Simulation summary

bare (101) surface of anatase TiO2, reaction AlCl3 → AlCl2* + Cl* (dissociative adsorption), 1.16 nm² cell | transition-state theory on RPBE//r2SCAN+rVV10 (remark: r2SCAN+rVV10 missed its lab check on barriers) | base-10 log of the elementary-step rate constant, in s⁻¹, from the adsorbed initial state at 100 °C 0.6 | base-10 log of the elementary-step rate constant, in s⁻¹, from the adsorbed initial state at 200 °C 3.1 | base-10 log of the elementary-step rate constant, in s⁻¹, from the adsorbed initial state at 300 °C 4.8 | base-10 log of the elementary-step rate constant, in s⁻¹, from the adsorbed initial state at 400 °C 5.9
bixbyite In2O3 (space group Ia-3), Hf on In's site next to a vacancy of In, charge -1, spin 1/2, on the In site with 6 O at a mean 2.18 Å and the In site with 6 O at a mean 2.19 Å, about C1 symmetry | PBEsol on HSE06 geometries (remark: this charge is never the stable one) | total spin population on the Hf atoms 0.00 electrons | total spin population on the In atoms -0.02 electrons | total spin population on the O atoms 1.02 electrons
SiGe (F-43m) with Zn replacing 3.12% of the Si atoms (7.3×10²⁰ cm⁻³), ordered alloy, periodic array of neutral dopants, at the undoped r2SCAN lattice, no spin-orbit coupling | r2SCAN (remark: not checked against measurements; the band is ill-defined at some k-points; the mass is rough, as the band is strongly mixed) | v_doped/v_undoped (band velocity at the Fermi surface, supercell folding corrected) 0.95
AlH2Cp adsorbed on Al-terminated Ni2Al3(10-11) | optB88-vdW//rev-vdW-DF2 (remark: the same calculation in rev-vdW-DF2 missed its lab check; an adsorbate's ring lies on the surface, and has nearly left its metal) | formation energy (against AlH2Cp(g)) -2.36 eV | formation energy (reference species: Al(s), CH4(g), H2(g)) 4.04 eV